Al₃N₂P [P3m1, no. 156], neutral phosphorus antisite on the aluminum site (PAl) (next to 3 N), 24-atom supercell, referenced to the pure elements; revPBE (remark: doubtful: it includes the strain energy of another functional's geometry); E_form: 4.40 eV
Cd₃ZnS₂Se₂ [R3m, no. 160], neutral sulfur monovacancy (VS) (next to 3 Cd and 1 Zn), 32-atom supercell, referenced to the pure elements; GGA-PBEsol; E_form: 3.05 eV
Cr2F5 [C2/c], neutral Cr vacancy (4-fold site), 28-atom cell, Cr-rich; r2SCAN+rVV10 (remark: doubtful: it includes the strain energy of another functional's geometry); E_form: 2.62 eV
ZnIn₂S₄ [I4₁/amd, no. 141], neutral zinc antisite on the indium site (ZnIn), 28-atom supercell, referenced to the pure elements; PBE+D3(BJ) (remark: doubtful: it includes the strain energy of another functional's geometry); E_form: 1.20 eV
HfZr2SnS8 [C2/m], neutral Zr vacancy, 24-atom cell, from the pure elements; GGA-PBE; E_form: 6.39 eV
PbFCl-type CaFBr [P4/nmm, no. 129], neutral oxygen interstitial (Oᵢ), 24-atom supercell, referenced to the pure elements; MACE-MPA-0 (machine-learned potential) (remark: doubtful: it relaxed to a cell whose proportions differ from the given one's by over 8%); E_form: 0.08 eV
AlCu [P6̄m2, no. 187], neutral aluminum monovacancy (VAl), 36-atom supercell, Cu-rich conditions; PET-MAD-S 1.6 (machine-learned potential); E_form: 0.57 eV
GaAl₃Sb₂As₂ [Amm2, no. 38], neutral antimony self-interstitial (Sbᵢ), 32-atom supercell, referenced to the pure elements; WC (remark: doubtful: it includes the strain energy of another functional's geometry); E_form: 3.09 eV
BSbO₄ [I4̄, no. 82], neutral antimony monovacancy (VSb), 24-atom supercell, referenced to the pure elements; PET-OMat-S+D3(BJ) (machine-learned potential); E_form: 10.53 eV
Hf₂AuAl₃ [R3̄m, no. 166], neutral hafnium antisite on the aluminum site (HfAl), 24-atom supercell, referenced to the pure elements; DFT-LDA; E_form: 1.24 eV
SnSSe [P6₃mc, no. 186], neutral selenium monovacancy (VSe), 24-atom supercell, +1.6% in-plane biaxial strain, (0001)-oriented in the ordered crystal's frame, pure-element reservoirs; PBE+D3; E_form: 1.25 eV
Ge₃Si₃N₈ [Imm2, no. 44], neutral nitrogen monovacancy (VN) (site 1 of 4), 28-atom supercell, referenced to the pure elements; PET-OMat-S (machine-learned potential); E_form: 3.08 eV